Simulation summary

r²SCAN+D4 run on LiThBiTe (P-3m1), neutral tellurium vacancy, μ_Te at the Te-rich limit finished: formation enthalpy = 4.2 eV
r2SCAN meta-GGA run on yttrium tetraboride(211) surface (P4/mbm) finished: electron work function = 4.3 eV [measured: YB4 (phase not stated): work function 3.45 eV (1890 K, effective work function, approximate, thermionic emission)]
r²SCAN+rVV10 run on CsNi27Ge9Te18 (P-6m2) finished: magnetic moment per atom = 0.0 μB per atom
r2SCAN meta-GGA run on Nb10Zn2C7 (Pm) finished: magnetic moment per atom = 0.0 μB per atom
r2SCAN meta-GGA run on Er9Zr2Co2Ni6Bi11 (C2), (001) surface finished: molecular CH4 adsorption energy (DFT, r2SCAN) = -0.22 eV
r2SCAN meta-GGA run on Mo3Ge5 (P-4n2) finished: density = 8.40 g/cm^3, energy relative to competing phases = 88 meV per atom, atomisation energy per atom = 4.59 eV atom⁻¹, density of states at the Fermi level = 0.57 per eV per atom
r²SCAN+rVV10 run on Nb4Pt4In3Ga(112) surface (I-42m) (remark: may be polar) finished: surface formation energy = 2.0 J/m²
r2SCAN meta-GGA run on InBO3 (P6322), (10-12) surface finished: ionization energy = 6.3 eV
SCAN run on NaMoO3 (Cmcm) finished: magnetic moment per atom = 0.0 μB per atom
HSE06 hybrid DFT run on GaSi2O4(AsO4) (P3_2) finished: computed smallest direct gap = 5.61 eV, computed fundamental gap including spin–orbit effects = 5.52 eV
r2SCAN meta-GGA run on CoNi4BiSb4 (Cmcm) finished: magnetic moment per atom = 0.0 μB per atom
r2SCAN meta-GGA run on In2(CN2)3 (Im-3) finished: E_form = 0.0 eV atom⁻¹
DFT (PBEsol) run on BaSc2Se4 (Cmcm) finished: E_form = -1.8 eV atom⁻¹
r²SCAN+rVV10 run on Cd2Sn2SbAs3 (C2) finished: V/N = 30 Å^3/atom
r²SCAN+rVV10 run on bcc cesium, ISPIN = 1 finished: density = 1.88 g/cm^3, atomisation energy per atom = 0.78 eV atom⁻¹, density of states at the Fermi level = 1.203 per eV per atom [measured: Cs (Im-3m): density 1.87 g/cm³ (293 K), cohesive energy 18.8 kcal/mol, or 0.815 eV per atom (at 0 K)]
HSE06+D3 run on InGaSeS2 (P-3m1) finished: magnetic moment per atom = 0.0 μB per atom
r2SCAN meta-GGA run on Sr3Ga3Ge2SbO14 (P321) finished: STH binding energy = 0.86 eV, position of the hole polaron level relative to the valence band edge = 2.23 eV
r2SCAN meta-GGA run on NiSc7S6 (R-3) finished: shear elastic modulus = 64 GPa, Young's modulus = 156 GPa
r²SCAN+rVV10 run on Sr4MgSiTe2Se (P6_3/mmc), neutral selenium vacancy finished: M_tot(with vacancy) − M_tot(pristine) = 0.00 μB
r2SCAN meta-GGA run on Re2FeNi12Rh8B6 (Fm-3m) finished: E_form = -0.2 eV atom⁻¹
r2SCAN meta-GGA run on L12 VRh3(211) surface finished: electron work function = 4.6 eV
r2SCAN meta-GGA run on Ba3O2(O2) (P6_3mc) finished: shear elastic modulus = 13 GPa, Young's modulus = 35 GPa
r2SCAN meta-GGA run on Be2AlSi2N5 (P21), neutral N vacancy, N-rich finished: formation enthalpy = 5.9 eV
r2SCAN meta-GGA run on c-boron nitride(110) surface finished: ionization energy = 6.1 eV
r2SCAN meta-GGA run on InAlO3 (Pnma) finished: E_form = -2.5 eV atom⁻¹
HSE06 hybrid DFT run on HgTe2 (P3_221) finished: computed band gap = 1.4 eV
r²SCAN+rVV10 run on AlPS4 (P21/c) finished: E_form = -0.7 eV atom⁻¹
r2SCAN meta-GGA run on silver bifluoride (P4/mbm) finished: V/N = 11 Å^3/atom
r2SCAN meta-GGA run on La2SbS5 (Aea2) finished: computed band gap = 1.7 eV
r²SCAN+rVV10 run on Cs2La2AsS2 (R-3m) finished: V/N = 39 Å^3/atom
r2SCAN meta-GGA run on Li8InO6 (R-3) finished: shear elastic modulus = 35 GPa, Young's modulus = 92 GPa
HSE06 hybrid DFT run on Pb2Si15O32 (P1) finished: computed band gap = 5.3 eV